With DFT-LDA, we obtain for FeCo2PdN [P2/m] a density of electronic states g(E) within roughly 0.4 eV on either side of the Fermi level of 1.079 states/eV per atom, a spin polarization around the Fermi energy of -45.75 % and a maximum site-projected spin moment of 2.505 Bohr magnetons. Calculations on a silicon-on-oxygen substitution in modified-fluorite RuO2 (doped with 3.12% silicon) with HISS yield a density of electronic states g(E) within roughly 0.4 eV on either side of the Fermi level of 0.193 states/eV per atom. With r2SCAN meta-GGA, we obtain for Sb8Te3 [C2/m] a density of electronic states g(E) within roughly 0.4 eV on either side of the Fermi level of 0.157 states/eV per atom. Calculations on a ruthenium-on-silver substitution in Ti2Ag [I4/mmm] (site fraction 1/9) with HSE06 hybrid DFT yield a density of electronic states g(E) within roughly 0.4 eV on either side of the Fermi level of 0.397 states/eV per atom. With r²SCAN+rVV10, we obtain for Sr2Au2Sn [C2/m] a density of electronic states g(E) within roughly 0.4 eV on either side of the Fermi level of 0.295 states/eV per atom. With r²SCAN+rVV10, we obtain for neutral antisite boron on the iron sublattice in Ti2FeRh5B2 [P4/mbm] (supercell size: 40 atoms) a density of electronic states g(E) within roughly 0.4 eV on either side of the Fermi level of 0.599 states/eV per atom, a spin polarization around the Fermi energy of -33.14 %, a net μ_spin per cell of 9.713 Bohr magnetons and a maximum site-projected spin moment of 3.457 Bohr magnetons. Calculations on Sn3Si11C2 [P3m1] with r²SCAN+SOC yield a density of electronic states g(E) within roughly 0.4 eV on either side of the Fermi level of 0.114 states/eV per atom. With DFT (PBEsol), we obtain for HfNb3V2N6 [P3m1] a density of electronic states g(E) within roughly 0.4 eV on either side of the Fermi level of 0.338 states/eV per atom. With HSE06+D3(BJ), we obtain for Ga3Bi2SbSe6Te3 [P31m] a density of electronic states g(E) within roughly 0.4 eV on either side of the Fermi level of 0.045 states/eV per atom. With DFT (PBEsol), we obtain for Au2Al [Fmmm] a density of electronic states g(E) within roughly 0.4 eV on either side of the Fermi level of 0.231 states/eV per atom. With HSE06+D3(BJ), we obtain for the neutral sulfur vacancy (site 3 of 6) in MoVS3Se [P3m1] (supercell size: 36 atoms) (remark: doubtful: the run may have ended in a false, metastable or unconverged electronic or spin state) a density of electronic states g(E) within roughly 0.4 eV on either side of the Fermi level of 0.063 states/eV per atom, a spin polarization around the Fermi energy of -22.64 %, a net μ_spin per cell of 4.287 Bohr magnetons and a maximum site-projected spin moment of 1.148 Bohr magnetons. With DFT (PBEsol), we obtain for a phosphorus-on-tellurium substitution (next to 1 Ag and 3 Pt) in Pt3Ag3Te8 [R-3m] (site fraction 1/16) a density of electronic states g(E) within roughly 0.4 eV on either side of the Fermi level of 0.515 states/eV per atom. With HSE06 hybrid DFT, we obtain for a lead-on-ruthenium substitution in Ru2B3 [P6_3/mmc] (site fraction 1/16) a density of electronic states g(E) within roughly 0.4 eV on either side of the Fermi level of 0.151 states/eV per atom. With optPBE-vdW, we obtain for a nitrogen-on-phosphorus substitution (6-fold site) in monoclinic WP2 (site fraction 1/24) a density of electronic states g(E) within roughly 0.4 eV on either side of the Fermi level of 0.346 states/eV per atom. With DFT-LDA, we obtain for YGe2 [Fddd] a density of electronic states g(E) within roughly 0.4 eV on either side of the Fermi level of 0.359 states/eV per atom. Calculations on Zn2Ag3 [C2/m] with r2SCAN meta-GGA yield a density of electronic states g(E) within roughly 0.4 eV on either side of the Fermi level of 0.242 states/eV per atom.